Simulation summary

transition-state theory on RPBE with r2SCAN+rVV10's prefactor gives a single Ni adatom on bare NiSi(010), in the setting Pnma, whose b is the shortest axis (remark: the same calculation in r2SCAN+rVV10 missed its lab check on barriers; the thin slab distorts; the surface is metastable, as it has a lower form) a site-to-site jump frequency per path along the second-easiest direction at 25 °C of 6.4e-22 s⁻¹, a site-to-site jump frequency per path along the second-easiest direction at 100 °C of 4.5e-15 s⁻¹, a site-to-site jump frequency per path along the second-easiest direction at 250 °C of 2.9e-07 s⁻¹ and a site-to-site jump frequency per path along the second-easiest direction at 400 °C of 0.0062 s⁻¹.